Task: estimate the DFT-PBEsol result for the (001) surface of NaCrF6 in Fm-3m (8.1 Å film).
Answer: workfunction 7.4 eV

Q: What does DFT (r2SCAN) give for a neutral Al-site vacancy (V_Al) (site 2 of 3) in Al3 Ga1 In3 N7 in R3m, no. 160 (42-atom cell) (remark: doubtful: the moment doesn't fit the electron count, so bands are partly filled on this k-mesh)?
A: The net magnetic moment of the simulation cell (spin only) is 2.772 Bohr magnetons and the maximum site-projected spin moment is 0.650 Bohr magnetons.

Task: estimate the hybrid DFT (HSE06) result for La3 P2 S1 in P-3m1, no. 164 (remark: doubtful: it includes the strain energy of another functional's geometry).
Answer: ΔHf -2.0 eV atom⁻¹

Task: estimate the DFT (r2SCAN) result for a thin film exposing the (10-10) face of Ag6 Sn1 Sr2 (about 10 Å thick (on the ordered crystal's own axes), with Li for the outermost Ag).
Answer: workfunction 2.4 eV

Task: estimate the DFT-PBEsol result for a thin film exposing the (101) face of Ag1 Ti1 (about 14 Å thick).
Answer: workfunction 4.2 eV

Task: estimate the DFT (r2SCAN) result for Al1 Ga1 Mg1 Te4 in C2, no. 5.
Answer: hole effective mass mh* harmonically averaged over directions 0.552 mₑ and alloy formation enthalpy from the I-4 parent compounds MgGa2Te4 and MgAl2Te4 1.541 meV/atom

Task: estimate the vdW-DF result for Ag2 Ca1 Sn2 in Fmmm, no. 69.
Answer: density of states within about 0.4 eV of the Fermi energy 0.369 states/eV per atom

Q: What does hybrid DFT (HSE06) give for As2 O6 Sr1 in P6_3/mcm, no. 193?
A: The ΔHf is -1.8 eV atom⁻¹.

Q: What does hybrid DFT (HSE06) give for a (111)-oriented surface of Ra2 Si1 in Fm-3m, no. 225 (9.3 Å film) (remark: doubtful: the gap is so narrow that the bands may be crossed or inverted)?
A: The theoretical minimum direct band gap is 0.716 eV.

Q: What does hybrid DFT (HSE06) give for P substituting for Te in α-TeO2 in P41212 (1 in 8)?
A: The lattice parameter a is 4.916 Å, the unit-cell parameter c is 7.640 Å, the average of the 4 shortest interatomic distances from the doping site is 1.541 Å and the volume change per atom is -0.239 %.

Task: estimate the hybrid DFT (HSE06) result for a (010)-oriented surface of Hg1 S2 Te3 Zn4 in Cm, no. 8 (4.1 Å film).
Answer: theoretical band-gap energy 3.1 eV

Q: What does DFT-PBEsol give for a (100)-oriented surface of In1 Pd3 in Pmmn, no. 59 (9.2 Å film)?
A: The E_surf is 1.4 J/m².

Q: What does r²SCAN+D3(BJ) give for Ga4 S3 Te3 in Cm, no. 8?
A: The volume is 25 Å^3/atom.

Task: estimate the DFT (LDA) result for a (100)-oriented surface of Ca4 S5 Sr1 in C2/m, no. 12 (17.5 Å film) (remark: doubtful: it includes the strain energy of another functional's geometry).
Answer: E_surf 1.3 J/m²

Q: What does SCAN give for thortveitite-type Cd2V2O7 (remark: doubtful: it includes the strain energy of another functional's geometry)?
A: The ΔHf is -2.2 eV atom⁻¹.

Task: estimate the HISS+SOC result for a (11-20)-oriented surface of Au2 Sb1 Sn1 in R3m, no. 160 (8.3 Å film).
Answer: density of states within about 0.2 eV of the Fermi energy 0.361 states/eV per atom

Q: What does DFT-PBEsol give for the (001) surface of Co3PdNi in Cmcm (6.0 Å film)?
A: The net spin moment is 1.3 μ_B/atom.

Task: estimate the r²SCAN+SOC result for a (11-20)-oriented surface of As1 F6 In1 in R-3, no. 148 (11.4 Å film) (remark: doubtful: it includes the strain energy of another functional's geometry).
Answer: E_surf 0.1 J/m²

Q: What does r²SCAN+D3(BJ) give for Zr substituting for Cu in SrCuO2 in Cmcm (1 in 8) (remark: doubtful: it includes the strain energy of another functional's geometry)?
A: The energy of substitution is -4.9 eV.

Q: What does DFT-PBEsol give for a (11-20)-oriented surface of Cd1 Hg1 Te3 Zn1 in P3m1, no. 156 (9.0 Å film)?
A: The E_surf is 0.2 J/m².

Task: estimate the SevenNet-l3i5 (machine-learned potential) result for a neutral Mg-on-Sc antisite defect (Mg_Sc) in Mg1 O1 Sc3 in Pm-3m, no. 221 (40-atom cell, from the pure elements).
Answer: formation energy 1.0 eV

Task: estimate the hybrid DFT (HSE06) result for AlBiS2 in P-1.
Answer: theoretical band-gap energy 0.0 eV

Q: What does DFT-PBEsol give for a (110)-oriented surface of Cl1 Fe1 O2 Sr1 in C2/m, no. 12 (10.8 Å film) (remark: not the ground state)?
A: The maximum site-projected spin moment is 3.561 Bohr magnetons.

Q: What does WC give for Mg3Bi2 in R-3c (remark: doubtful: it includes the strain energy of another functional's geometry)?
A: The ΔHf is -0.2 eV atom⁻¹.
When Mg3Bi2 (P-3m1) is measured, the formation enthalpy is -36.5 kcal/mol, or -0.317 eV/atom.

Task: estimate the vdW-DF-C09 result for a Zn atom occupying a Na lattice site (Zn_Na) (site 2 of 2) in Bi1 Br6 K1 Na2 in R3, no. 146 (1 in 6) (remark: doubtful: it includes the strain energy of another functional's geometry).
Answer: energy of substitution 3.6 eV

Q: What does DFT (r2SCAN) give for Co1 La1 P2 Pd1 in Cmme, no. 67?
A: The density of states within about 0.4 eV of the Fermi energy is 0.422 states/eV per atom.

Q: What does DFT (r2SCAN) give for the (10-10) surface of BaCu2Al in P63/mmc (11.1 Å film)?
A: The E_surf is 1.1 J/m².

Q: What does DFT (r2SCAN) give for Al1 Ba1 Si2 Zn1 in I-4m2, no. 119?
A: The lattice parameter a is 4.524 Å and the unit-cell parameter c is 10.23 Å.

Q: What does rev-vdW-DF2 give for a (100)-oriented surface of Nb1 Sn1 Y1 in P4/nmm, no. 129 (10.4 Å film)?
A: The workfunction is 3.9 eV.

Q: What does PET-OMat-S (machine-learned potential) give for Au5 Pd4 in Immm, no. 71?
A: The incompressibility is 150 GPa.

Q: What does DFT (r2SCAN) give for Ca1 Hf3 Pd12 in P4/mmm, no. 123?
A: The lattice parameter a is 4.003 Å and the unit-cell parameter c is 16.06 Å.

Task: estimate the DFT-PBEsol result for a N atom occupying an O lattice site (N_O) (4-fold site) in La2 O6 Pd1 Sc1 in C2/m, no. 12 (1 in 18).
Answer: energy of substitution 3.6 eV